Ni3VO4(AsO4) [C2/m] / r2SCAN+U / electron effective mass along a 12 m₀ / electron mass parallel to the b-axis 21 m₀
LaZr2Co2 [I4/mmm] / DFT (r2SCAN) / net magnetic moment μ 0.00 μB/atom
KH5P2O8 [P2_1/c] / DFT (r2SCAN) / per-atom electron population of the occupied O(2p) states 5.0 / O 2p-band center vs. VBM (occupied states) -2.75 eV
AmAl2CeO6 [Imm2] / r2SCAN+U / per-atom electron population of the occupied Ce(5d) states 1.2 / DOS-weighted average of E − EF over occupied Ce 5d states -4.86 eV / per-atom electron population of the occupied Ce(4f) states 1.1 / DOS-weighted average of E − EF over occupied Ce 4f states -0.52 eV / per-atom electron population of the occupied Al(3p) states 0.6 / DOS-weighted average of E − EF over occupied Al 3p states -6.14 eV
MoNaO3F [P2_1/m] / r2SCAN shifted to the HSE06 gap / principal index of refraction at λ = 589 nm with vibration direction 12° from c 1.88 / refractive index along the b axis at 589 nm 1.95 / refractive index for 589 nm light polarised at an angle of 32° to the a-axis 2.06
AgPd8Te2 [Cm] / DFT (r2SCAN) / per-atom electron population of the occupied Pd(4d) states 9.4 / DOS-weighted average of E − EF over occupied Pd 4d states -2.64 eV / per-atom electron population of the occupied Ag(4d) states 9.9 / DOS-weighted average of E − EF over occupied Ag 4d states -4.00 eV / per-atom electron population of the occupied Te(5s) states 1.7 / DOS-weighted average of E − EF over occupied Te 5s states -12.86 eV
V2CrFrO7 [P2/c] / r2SCAN+U / computed smallest direct gap 1.90 eV / computed SOC-corrected band gap 1.88 eV
Bi4SiSe7 [P-3m1] / r2SCAN+rVV10 / electron band mass 0.22 m₀
PdTi3C2 [P6_3/mmc] / DFT (r2SCAN) / reflectance (λ = 450 nm) 43 % / reflectance (λ = 550 nm) 51 % / reflectance (λ = 633 nm) 54 % / reflectance (λ = 650 nm) 53 %
La3Si2O8F [C2/c] / DFT (r2SCAN) / enthalpy of formation -3.64 eV atom⁻¹
ThCr2Si2-type Pd2BaAs2 / DFT (r2SCAN) / density of states at the Fermi level 0.43 per eV per atom
GaFr3O3 [C2/m] / r2SCAN+rVV10 shifted to the HSE06 gap / refractive index for 589 nm light polarised at an angle of 36° to the a-axis 1.90 / refractive index along the b axis at 589 nm 1.94 / principal index of refraction at λ = 589 nm with vibration direction 53° from c 1.96
Sn5Rh3La2 [Cmc2_1] / DFT (r2SCAN) / average atomic basin volume of lanthanum from Bader analysis 21.6 Å3 / average atomic basin volume of rhodium from Bader analysis 22.1 Å3 / average atomic basin volume of tin from Bader analysis 22.7 Å3
ZrTe2 [C2/m] / r2SCAN+rVV10 / absorption cross section per particle volume (C_abs/V) for a small sphere immersed in water, 400 to 700 nm 21 μm²/μm³ / absorption cross section per particle volume (C_abs/V) for a small sphere immersed in water, 700 to 1350 nm 4.2 μm²/μm³
Ga12IrY4 [Im-3m] / DFT (r2SCAN) / computed bandgap energy 0.00 eV
BiSnZr [P4/nmm] / r2SCAN+rVV10 / ωp 4.33 eV / square root of the mean-square Fermi velocity 6.85 ×10⁵ m/s / bulk resistivity × electron mean free path 18.8 ×10⁻¹⁶ Ω m² / smallest principal plasma frequency 2.45 eV / highest plasma frequency ωp in any direction 5.01 eV / figure of merit ρλ along the optimal transport axis 14.2 ×10⁻¹⁶ Ω m²
Ga3AuSr3Ge2 [P-62m] / DFT (r2SCAN) / density of states at the Fermi level 0.21 per eV per atom
ScAg2NaBr6 [R3] / r2SCAN+rVV10 / average atomic basin volume of sodium from Bader analysis 9.3 Å3 / average atomic basin volume of silver from Bader analysis 20.5 Å3 / average atomic basin volume of scandium from Bader analysis 10.4 Å3 / average atomic basin volume of bromine from Bader analysis 35.2 Å3
IrFr3F6 [C2/m] / DFT (r2SCAN) / effective mass mn* for electrons 2° away from the c axis 0.41 m₀ / conduction-band effective mass normal to that direction 0.40 m₀
ZrTi2W [P4/mmm] / DFT (r2SCAN) / orbital-resolved DOS at EF for Zr 4d (eV⁻¹ per Zr atom) 1.79 / orbital-resolved DOS at EF for Ti 3d (eV⁻¹ per Ti atom) 1.32 / orbital-resolved DOS at EF for W 5d (eV⁻¹ per W atom) 1.05
Sr8AuN4 [R-3m] / r2SCAN+rVV10 / NN Sr–N separation 2.59 Å / NN Sr–Au separation 3.14 Å
Na2UBr6 [P-3m1] / r2SCAN+U / saturation magnetization 0.078 T
HgCaSi [Cmcm] / DFT (r2SCAN) / mean atomic volume 23.2 Å³ per atom
La3GeSb [Cmcm] / r2SCAN+rVV10 (remark: metallic, and in good metals electrons carry most of the heat) / Pugh's ratio B/G 1.68 / speed of longitudinal sound waves 3.71 km/s / vt 2.14 km/s / vm 2.37 km/s / Debye temperature θD 222 K / minimum phonon thermal conductivity 0.44 W/(m·K)